DFT results

We ran r2SCAN on cubic CuAgAuGa [F-43m, No. 216] and found that its real part of the relative permittivity at 633 nm is -11 and its imaginary part of the dielectric function at 633 nm is 2.3.
We ran r2SCAN on trigonal ScAl2Ge2 [P-3m1, No. 164] and found that its real part of the relative permittivity at 633 nm is 6.9 and its imaginary part of the dielectric function at 633 nm is 20.
When tetragonal Sc5Rh4Pt [P4/mmm, No. 123] is calculated with r2SCAN, the real part of the relative permittivity at 633 nm is -6.1 and the imaginary part of the dielectric function at 633 nm is 9.9.
We ran r2SCAN on YNiAl6 [P4/mmm] and found that its real part of the relative permittivity at 633 nm is 1.4 and its imaginary part of the dielectric function at 633 nm is 26.
We ran r2SCAN on tetragonal LaScAg2 [P4/mmm, No. 123] and found that its real part of the relative permittivity at 633 nm is -3.8 and its imaginary part of the dielectric function at 633 nm is 12.
When BaPtIn3 [P4/nmm] is calculated with r2SCAN, the real part of the relative permittivity at 633 nm is -6.3 and the imaginary part of the dielectric function at 633 nm is 19.
When Y3Cu2Au [P-3m1] is calculated with r2SCAN, the real part of the relative permittivity at 633 nm is -3.8 and the imaginary part of the dielectric function at 633 nm is 5.4.
When orthorhombic Nb3Rh4In [Pmma, No. 51] is calculated with r2SCAN, the real part of the relative permittivity at 633 nm is -1.1 and the imaginary part of the dielectric function at 633 nm is 28.
When BaPd6In4 [P-6m2] is calculated with r2SCAN, the real part of the relative permittivity at 633 nm is -6.8 and the imaginary part of the dielectric function at 633 nm is 16.
We ran r2SCAN on orthorhombic Zr3Cu2Zn9 [Immm, No. 71] and found that its real part of the relative permittivity at 633 nm is -2.4 and its imaginary part of the dielectric function at 633 nm is 17.
We ran r2SCAN on orthorhombic Pd2ZrGa [Pmmn, No. 59] and found that its real part of the relative permittivity at 633 nm is 5.5 and its imaginary part of the dielectric function at 633 nm is 24.
When monoclinic Ba2RhPd [P21/m, No. 11] is calculated with r2SCAN, the real part of the relative permittivity at 633 nm is 5.9 and the imaginary part of the dielectric function at 633 nm is 15.
We ran r2SCAN on tetragonal LaAuH [P4/nmm, No. 129] and found that its real part of the relative permittivity at 633 nm is 0.70 and its imaginary part of the dielectric function at 633 nm is 8.7.
We ran r²SCAN+rVV10 on rhombohedral Bi3In3S8 [R-3m, No. 166] and found that its real part of the relative permittivity at 633 nm is 7.9 and its imaginary part of the dielectric function at 633 nm is 4.2.
We ran r2SCAN on monoclinic CuAu2ZnAl [P21/m, No. 11] and found that its real part of the relative permittivity at 633 nm is -14 and its imaginary part of the dielectric function at 633 nm is 20.
When NbNi4Ga [C2/m] is calculated with r2SCAN, the real part of the relative permittivity at 633 nm is 10 and the imaginary part of the dielectric function at 633 nm is 26.
We ran r2SCAN on hexagonal ZnTi3N2 [P63/mmc, No. 194] and found that its real part of the relative permittivity at 633 nm is -0.22 and its imaginary part of the dielectric function at 633 nm is 19.
We ran r2SCAN on monoclinic Sc4AuPSe2 [P2/m, No. 10] and found that its real part of the relative permittivity at 633 nm is 2.7 and its imaginary part of the dielectric function at 633 nm is 8.9.
We ran r2SCAN on rhombohedral LaNi2RhGa4 [R-3m, No. 166] and found that its real part of the relative permittivity at 633 nm is -0.46 and its imaginary part of the dielectric function at 633 nm is 17.
We ran r2SCAN on monoclinic La2Ru2CP2 [C2/m, No. 12] and found that its real part of the relative permittivity at 633 nm is 2.2 and its imaginary part of the dielectric function at 633 nm is 18.
When cubic MgHfCoRh [F-43m, No. 216] is calculated with r2SCAN, the real part of the relative permittivity at 633 nm is 1.3 and the imaginary part of the dielectric function at 633 nm is 21.
We ran r2SCAN on monoclinic Pd2Au4Bi3 [C2/m, No. 12] and found that its real part of the relative permittivity at 633 nm is -1.9 and its imaginary part of the dielectric function at 633 nm is 22.
When NaTl-type LiZn [Fd-3m] is calculated with r2SCAN, the real part of the relative permittivity at 633 nm is -16 and the imaginary part of the dielectric function at 633 nm is 3.0.
We ran r2SCAN on tetragonal Zr4Cu3P8 [P-4m2, No. 115] and found that its real part of the relative permittivity at 633 nm is 3.7 and its imaginary part of the dielectric function at 633 nm is 22.
When tetragonal PdPtAuZn [P4mm, No. 99] is calculated with r2SCAN, the real part of the relative permittivity at 633 nm is -7.2 and the imaginary part of the dielectric function at 633 nm is 21.
When monoclinic In2Al [C2/c, No. 15] is calculated with r2SCAN, the real part of the relative permittivity at 633 nm is -44 and the imaginary part of the dielectric function at 633 nm is 20.
When orthorhombic NbIr6Al5 [Immm, No. 71] is calculated with r2SCAN, the real part of the relative permittivity at 633 nm is 9.0 and the imaginary part of the dielectric function at 633 nm is 17.
We ran r2SCAN on orthorhombic SrPdCu [Imma, No. 74] and found that its real part of the relative permittivity at 633 nm is -3.0 and its imaginary part of the dielectric function at 633 nm is 16.
When hexagonal SrCuGa [P-62m, No. 189] is calculated with r2SCAN, the real part of the relative permittivity at 633 nm is -7.0 and the imaginary part of the dielectric function at 633 nm is 17.
When rhombohedral Na2Pd3In [R-3m, No. 166] is calculated with r2SCAN, the real part of the relative permittivity at 633 nm is -6.9 and the imaginary part of the dielectric function at 633 nm is 15.
When orthorhombic Ru2Ir [Pnma, No. 62] is calculated with r2SCAN, the real part of the relative permittivity at 633 nm is 8.8 and the imaginary part of the dielectric function at 633 nm is 45.
We ran r2SCAN on tetragonal Ca2NiZn7 [P-4m2, No. 115] and found that its real part of the relative permittivity at 633 nm is -15 and its imaginary part of the dielectric function at 633 nm is 12.